First-principles data

Calculations on subsurface interstitial F under the Co/Si-terminated CoSi(100) surface (1.3 F atoms/nm², most stable site 2.15 to 4.3 Å deep) with rev-vdW-DF2 yield a vibrational frequency of F in the fixed host (lowest of three modes) of 197 cm⁻¹, a vibrational frequency of F in the fixed host (middle of three modes) of 309 cm⁻¹ and a vibrational frequency of F in the fixed host (highest of three modes) of 484 cm⁻¹.